Compound; Symmetry; Case; Method; Remark; Result
tetragonal Zn2CdHgS4; P-42m, #111; -; Stillinger-Weber (force field); -; "shear modulus (Hill average) 27.60 GPa; Young's modulus (Hill average) 73.83 GPa; elastic constant C11 110.4 GPa; elastic constant C12 67.54 GPa; elastic constant C13 56.46 GPa; elastic constant C33 101.9 GPa"
FeSi-type cobalt monogermanide; -; -; LDA; -; "shear modulus (Hill average) 94.50 GPa; Young's modulus (Hill average) 244.0 GPa; elastic constant C11 305.6 GPa; elastic constant C12 138.9 GPa; elastic constant C44 102.8 GPa; Poisson's ratio (Hill average) 0.291"
monoclinic SnTiWTe6; Cm, #8; -; PET-OMat-S (machine-learned potential); -; "shear modulus (Hill average) 10.97 GPa; Young's modulus (Hill average) 26.93 GPa; Poisson's ratio (Hill average) 0.227; longitudinal speed of sound in a polycrystal 2.098 km/s; transverse speed of sound in a polycrystal 1.246 km/s; elastic Debye temperature 133.5 K"
CuZn2CdO4; Pm; -; SevenNet-0 (machine-learned potential); -; "shear modulus (Hill average) 25.45 GPa; Young's modulus (Hill average) 71.20 GPa; Poisson's ratio (Hill average) 0.399; longitudinal speed of sound in a polycrystal 5.114 km/s; transverse speed of sound in a polycrystal 2.097 km/s; elastic Debye temperature 298.3 K"
orthorhombic indium monochloride; Cmcm, #63; -; PBEsol; -; "shear modulus (Hill average) 8.52 GPa; Young's modulus (Hill average) 22.59 GPa"
Ru7Si4; P-6m2; -; MACE-MPA-0 (machine-learned potential); -; "shear modulus (Hill average) 50.62 GPa; Young's modulus (Hill average) 142.3 GPa; elastic constant C11 358.4 GPa; elastic constant C12 279.7 GPa; elastic constant C13 192.3 GPa; elastic constant C33 283.3 GPa"
orthorhombic Ta2TiIrO8; Imm2, #44; -; PET-OMat-S (machine-learned potential); -; "shear modulus (Hill average) 89.65 GPa; Young's modulus (Hill average) 237.1 GPa"
monoclinic Pb2ZrSnS6; Cm, #8; -; MACE-MPA-0 (machine-learned potential); doubtful: it relaxed to a cell whose proportions differ from the given one's by over 8%; "shear modulus (Hill average) 12.99 GPa; Young's modulus (Hill average) 33.95 GPa; Poisson's ratio (Hill average) 0.307; longitudinal speed of sound in a polycrystal 3.114 km/s; transverse speed of sound in a polycrystal 1.645 km/s; elastic Debye temperature 179.8 K"
tetragonal NbNiAl2; I4/mmm, #139; -; MACE-MPA-0 (machine-learned potential); doubtful: it relaxed to a cell whose proportions differ from the given one's by over 8%; "shear modulus (Hill average) 37.67 GPa; Young's modulus (Hill average) 104.1 GPa; Poisson's ratio (Hill average) 0.382; longitudinal speed of sound in a polycrystal 5.697 km/s; transverse speed of sound in a polycrystal 2.493 km/s; elastic Debye temperature 347.1 K"
zinc-blende Si0.5Ge0.5; F-43m, #216; -; PW91; -; "shear modulus (Hill average) 54.78 GPa; Young's modulus (Hill average) 131.9 GPa; energy relative to the I-4m2 structure 12.47 meV/atom; Poisson's ratio (Hill average) 0.204; Vickers hardness (empirical estimate) 8.272 GPa"
tetragonal Ti2TaCo3; P4/mmm, #123; -; SevenNet-l3i5 (machine-learned potential); -; "shear modulus (Hill average) 17.78 GPa; Young's modulus (Hill average) 51.50 GPa; elastic constant C11 181.3 GPa; elastic constant C12 161.3 GPa; elastic constant C13 156.3 GPa; elastic constant C33 187.0 GPa"
orthorhombic AuAgGa4; Pmn2_1, #31; -; PET-OMAD-S (machine-learned potential); doubtful: it relaxed to a cell whose proportions differ from the given one's by over 8%; "shear modulus (Hill average) 14.25 GPa; Young's modulus (Hill average) 40.21 GPa; Poisson's ratio (Hill average) 0.410; longitudinal speed of sound in a polycrystal 3.178 km/s; transverse speed of sound in a polycrystal 1.238 km/s; elastic Debye temperature 161.4 K"
cubic Mg7Hf; Fm-3m, #225; -; MACE-MPA-0 (machine-learned potential); -; "shear modulus (Hill average) 20.30 GPa; Young's modulus (Hill average) 52.59 GPa; elastic constant C11 53.70 GPa; elastic constant C12 37.30 GPa; elastic constant C44 36.64 GPa; Poisson's ratio (Hill average) 0.295"
orthorhombic HfZrVN3; Imm2, #44; -; SevenNet-l3i5 (machine-learned potential); -; "shear modulus (Hill average) 104.0 GPa; Young's modulus (Hill average) 274.2 GPa; Poisson's ratio (Hill average) 0.318; longitudinal speed of sound in a polycrystal 6.547 km/s; transverse speed of sound in a polycrystal 3.383 km/s; elastic Debye temperature 506.4 K"
KNbCl6; F-43m; -; PBE+D3(BJ); -; "shear modulus (Hill average) 4.76 GPa; Young's modulus (Hill average) 12.65 GPa; energy relative to the P21 structure 4.44 meV/atom; Poisson's ratio (Hill average) 0.328; longitudinal speed of sound in a polycrystal 2.772 km/s; transverse speed of sound in a polycrystal 1.401 km/s"
cubic MnFePt6; Fm-3m, #225; on the lattice of MnFeNi6; PET-OMat-S (machine-learned potential); -; "shear modulus (Hill average) 287.5 GPa; Young's modulus (Hill average) 776.4 GPa; elastic constant C11 1095 GPa; elastic constant C12 747.2 GPa; elastic constant C44 402.8 GPa; Poisson's ratio (Hill average) 0.350"